Q: What does transition-state theory on ωB97M-V//r2SCAN+rVV10 give for (tert-butyl)(dimethylamino)dimethylsilane adsorbed on methylated amorphous SiO2 (a model of SiOCH), with 2.8 Si-CH3 and 1.4 OH per nm² (1.45 nm² cell) (remark: not checked against measurements; one patch of a glass that a learned potential made; the slab may have a lower form)?
A: The Arrhenius activation energy of molecular desorption (250 °C) is 0.75 eV, the log10 of the rate constant of molecular desorption in s⁻¹ (150 °C) is 10.2, the log10 of the rate constant of molecular desorption in s⁻¹ (250 °C) is 11.9 and the log10 of the rate constant of molecular desorption in s⁻¹ (350 °C) is 13.0.

Task: estimate the transition-state theory on ωB97M-V//r2SCAN+rVV10 result for H2 adsorbed on a full inhibitor layer of CF3COOH (bound by CF3COOH + NH2* → C2O2F3* + NH3; 3.4 per nm²) on amorphous Si3N4 with 4.3 NH2 and 4.3 NH per nm² (1.16 nm² cell) (remark: r2SCAN+rVV10 missed its lab check on layers' densities and losses; one patch of a glass that a learned potential made; the slab has a lower form).
Answer: Arrhenius activation energy of molecular desorption (250 °C) 0.04 eV, log10 of the rate constant of molecular desorption in s⁻¹ (150 °C) 12.2, log10 of the rate constant of molecular desorption in s⁻¹ (250 °C) 12.3, log10 of the rate constant of molecular desorption in s⁻¹ (350 °C) 12.3 and log10 of the rate constant of molecular desorption in s⁻¹ (450 °C) 12.3

Task: estimate the transition-state theory on rev-vdW-DF2//r2SCAN+rVV10 result for AlCl3 adsorbed on a full inhibitor layer of aniline (bound by aniline → C6H6N* + ½ H2; 1.9 per nm²), less one molecule per cell, on bare (0001) face of ruthenium (1.57 nm² cell) (remark: not checked against measurements; with estimated vibrations).
Answer: Arrhenius activation energy of molecular desorption (250 °C) 2.41 eV, log10 of the rate constant of molecular desorption in s⁻¹ (150 °C) -11.7, log10 of the rate constant of molecular desorption in s⁻¹ (250 °C) -6.2 and log10 of the rate constant of molecular desorption in s⁻¹ (350 °C) -2.5

Q: What does transition-state theory on HSE06-D3(BJ)//r2SCAN+rVV10 give for pentakis(dimethylamido)tantalum adsorbed on amorphous Al2O3 with 7.2 OH/nm² (1.11 nm² cell) (remark: not checked against measurements; crowded by its periodic images; includes a rearrangement of the surface; one patch of a glass that a learned potential made; the slab has a lower form)?
A: The Arrhenius activation energy of molecular desorption (250 °C) is 1.54 eV, the log10 of the rate constant of molecular desorption in s⁻¹ (150 °C) is 3.8, the log10 of the rate constant of molecular desorption in s⁻¹ (250 °C) is 7.3, the log10 of the rate constant of molecular desorption in s⁻¹ (350 °C) is 9.7 and the log10 of the rate constant of molecular desorption in s⁻¹ (450 °C) is 11.4.

Q: What does transition-state theory on optB88-vdW//r2SCAN+rVV10 give for tricarbonyl(trimethylenemethane)ruthenium adsorbed on bare (110) face of tungsten (1.13 nm² cell) (remark: not checked against measurements; the adsorbed molecule has a nearly broken bond)?
A: The Arrhenius activation energy of molecular desorption (250 °C) is 5.09 eV, the log10 of the rate constant of molecular desorption in s⁻¹ (150 °C) is -39.9, the log10 of the rate constant of molecular desorption in s⁻¹ (250 °C) is -28.3, the log10 of the rate constant of molecular desorption in s⁻¹ (350 °C) is -20.4 and the log10 of the rate constant of molecular desorption in s⁻¹ (450 °C) is -14.8.

Task: estimate the transition-state theory on rev-vdW-DF2//r2SCAN+rVV10 result for bis(cyclopentadienyl)ruthenium adsorbed on amorphous HfO2 with 6.7 OH/nm² (1.19 nm² cell) (remark: not checked against measurements; one patch of a glass that a learned potential made).
Answer: Arrhenius activation energy of molecular desorption (250 °C) 0.77 eV, log10 of the rate constant of molecular desorption in s⁻¹ (150 °C) 7.1, log10 of the rate constant of molecular desorption in s⁻¹ (250 °C) 8.9, log10 of the rate constant of molecular desorption in s⁻¹ (350 °C) 10.1 and log10 of the rate constant of molecular desorption in s⁻¹ (450 °C) 10.9